Calculated properties

| formula | case | functional | remark | result |
|---|---|---|---|---|
| an isolated pair of neutral V and Ta atoms | lowest electronic state found, head-on collision, by centre-of-mass energy | scalar-relativistic ωB97M-V | not checked against measurements; lacks spin-orbit coupling, which matters here | closest-approach distance at 1 eV 1.663 Å; closest-approach distance at 3 eV 1.581 Å; closest-approach distance at 10 eV 1.434 Å; closest-approach distance at 30 eV 1.258 Å; closest-approach distance at 100 eV 1.038 Å |
| pair of neutral Al and Ba atoms in vacuum | lowest electronic state found, head-on collision, by centre-of-mass energy | scalar-relativistic MP2 | not checked against measurements | closest-approach distance at 1000 eV 0.554 Å; closest-approach distance at 3000 eV 0.3717 Å |
| pair of neutral Sc and Pt atoms in vacuum | lowest electronic state found, head-on collision, by centre-of-mass energy | scalar-relativistic ωB97M-V | not checked against measurements | closest-approach distance at 300 eV 0.853 Å; closest-approach distance at 1000 eV 0.632 Å; closest-approach distance at 3000 eV 0.4497 Å |
| an isolated pair of neutral Pd and Ag atoms | lowest electronic state found, head-on collision, by centre-of-mass energy | scalar-relativistic r2SCAN | not checked against measurements | closest-approach distance at 1 eV 1.990 Å; closest-approach distance at 3 eV 1.879 Å; closest-approach distance at 10 eV 1.684 Å; closest-approach distance at 30 eV 1.461 Å; closest-approach distance at 100 eV 1.190 Å; closest-approach distance at 300 eV 0.937 Å |
| pair of neutral H and Re atoms in vacuum | lowest electronic state found, head-on collision, by centre-of-mass energy | scalar-relativistic ωB97M-V | not checked against measurements | closest-approach distance at 300 eV 0.3708 Å; closest-approach distance at 1000 eV 0.2231 Å; closest-approach distance at 3000 eV 0.1294 Å |
| an isolated pair of neutral Ni and Ag atoms | lowest electronic state found, head-on collision, by centre-of-mass energy | scalar-relativistic PBE0 | not checked against measurements | closest-approach distance at 1 eV 1.858 Å; closest-approach distance at 3 eV 1.747 Å; closest-approach distance at 10 eV 1.555 Å; closest-approach distance at 30 eV 1.333 Å; closest-approach distance at 100 eV 1.069 Å; closest-approach distance at 300 eV 0.830 Å |
| pair of neutral Ag and La atoms in vacuum | lowest electronic state found, head-on collision, by centre-of-mass energy | scalar-relativistic PBE0 | not checked against measurements | closest-approach distance at 1 eV 2.142 Å; closest-approach distance at 3 eV 1.994 Å; closest-approach distance at 10 eV 1.748 Å; closest-approach distance at 30 eV 1.495 Å; closest-approach distance at 100 eV 1.216 Å; closest-approach distance at 300 eV 0.980 Å |
| pair of neutral Rb and Tl atoms in vacuum | lowest electronic state found, head-on collision, by centre-of-mass energy | scalar-relativistic r2SCAN | not checked against measurements; lacks spin-orbit coupling, which matters here | closest-approach distance at 1 eV 2.488 Å; closest-approach distance at 3 eV 2.229 Å; closest-approach distance at 10 eV 1.888 Å; closest-approach distance at 30 eV 1.568 Å; closest-approach distance at 100 eV 1.239 Å |
| an isolated pair of neutral H and Ti atoms | lowest electronic state found, head-on collision, by centre-of-mass energy | scalar-relativistic CCSD(T) | not checked against measurements | closest-approach distance at 1 eV 1.187 Å; closest-approach distance at 3 eV 1.074 Å; closest-approach distance at 10 eV 0.866 Å; closest-approach distance at 30 eV 0.647 Å; closest-approach distance at 100 eV 0.4384 Å; closest-approach distance at 300 eV 0.2787 Å |
| pair of neutral Ru and Lu atoms in vacuum | lowest electronic state found, head-on collision, by centre-of-mass energy | scalar-relativistic MP2 | not checked against measurements | closest-approach distance at 100 eV 1.132 Å; closest-approach distance at 300 eV 0.927 Å |
| pair of neutral Ne and As atoms in vacuum | lowest electronic state found, head-on collision, by centre-of-mass energy | scalar-relativistic LDA | not checked against measurements | closest-approach distance at 1000 eV 0.4341 Å; closest-approach distance at 3000 eV 0.285 Å |
| an isolated pair of neutral B and Hg atoms | lowest electronic state found, head-on collision, by centre-of-mass energy | scalar-relativistic Hartree-Fock | not checked against measurements | closest-approach distance at 1 eV 1.968 Å; closest-approach distance at 3 eV 1.703 Å; closest-approach distance at 10 eV 1.398 Å; closest-approach distance at 30 eV 1.128 Å; closest-approach distance at 100 eV 0.859 Å; closest-approach distance at 300 eV 0.645 Å |
| an isolated pair of neutral C and Cr atoms | lowest electronic state found, head-on collision, by centre-of-mass energy | scalar-relativistic LDA | not checked against measurements | closest-approach distance at 1 eV 1.167 Å; closest-approach distance at 3 eV 1.125 Å; closest-approach distance at 10 eV 1.025 Å; closest-approach distance at 30 eV 0.882 Å; closest-approach distance at 100 eV 0.697 Å; closest-approach distance at 300 eV 0.520 Å |
| pair of neutral Be and Hg atoms in vacuum | lowest electronic state found, head-on collision, by centre-of-mass energy | scalar-relativistic r2SCAN | not checked against measurements | closest-approach distance at 1 eV 1.925 Å; closest-approach distance at 3 eV 1.689 Å; closest-approach distance at 10 eV 1.385 Å; closest-approach distance at 30 eV 1.108 Å; closest-approach distance at 100 eV 0.835 Å; closest-approach distance at 300 eV 0.606 Å |
| pair of neutral Cu and Ge atoms in vacuum | lowest electronic state found, head-on collision, by centre-of-mass energy | scalar-relativistic Hartree-Fock | not checked against measurements | closest-approach distance at 1 eV 1.879 Å; closest-approach distance at 3 eV 1.721 Å; closest-approach distance at 10 eV 1.478 Å; closest-approach distance at 30 eV 1.242 Å; closest-approach distance at 100 eV 0.998 Å; closest-approach distance at 300 eV 0.786 Å |
| an isolated pair of neutral F and Nb atoms | lowest electronic state found, head-on collision, by centre-of-mass energy | scalar-relativistic ωB97M-V | not checked against measurements | closest-approach distance at 1 eV 1.376 Å; closest-approach distance at 3 eV 1.335 Å; closest-approach distance at 10 eV 1.231 Å; closest-approach distance at 30 eV 1.071 Å; closest-approach distance at 100 eV 0.852 Å; closest-approach distance at 300 eV 0.659 Å |